Simulation summary

compound  symmetry  functional  remark  result
MnFeZr2O5N  P31m, No. 157  r²SCAN+U  -  largest atomic moment 4.05 μB; magnetisation 0.00 T; lead of parallel spins over the best other order -187 meV per magnetic atom
Fe3Co3Ir2  Amm2, No. 38  r2SCAN meta-GGA  -  largest atomic moment 3.18 μB; magnetisation 1.93 T; size of the spin polarisation at Fermi level 41 %; lead of parallel spins over the best other order 164 meV per magnetic atom
In2RuO6  P2/c, No. 13  r2SCAN meta-GGA  -  largest atomic moment 0.84 μB; magnetisation 0.00 T; lead of parallel spins over the best other order -63 meV per magnetic atom
LaMn2PN  Cmcm  r2SCAN meta-GGA  -  largest atomic moment 3.05 μB; magnetisation 0.00 T; size of the spin polarisation at Fermi level 0.00 %; lead of parallel spins over the best other order -284 meV per magnetic atom
NdTiTe3  Cmcm, No. 63  r²SCAN+rVV10  4f moments left out  largest atomic moment 0.85 μB; magnetisation 0.00 T; lead of parallel spins over the best other order -4 meV per magnetic atom
Cu2FeF6  P2_1/c, No. 14  r²SCAN+U  -  largest atomic moment 3.53 μB; magnetisation 0.00 T; lead of parallel spins over the best other order -10 meV per magnetic atom
PbMoO3  Fd-3m, No. 227  r²SCAN+U  -  largest atomic moment 0.97 μB; magnetisation 0.24 T; size of the spin polarisation at Fermi level 92 %
MnNiAs  P6_3mc, No. 186  r2SCAN meta-GGA  -  largest atomic moment 3.91 μB; magnetisation 1.13 T; size of the spin polarisation at Fermi level 57 %; lead of parallel spins over the best other order 67 meV per magnetic atom